| Formula | Symmetry | System | Theory | Remark | Calculated band gap [eV] |
|---|---|---|---|---|---|
| MnFeAl2 | P4/mmm, tetragonal | - | HSE06 | doubtful: it relaxed to a cell whose proportions differ from the given one's by over 8% | 0.0 |
| Sr3Sc2O6 | I4/mmm, tetragonal | cell parameters taken from Sr3Al2O6 | r2SCAN | - | 2.9 |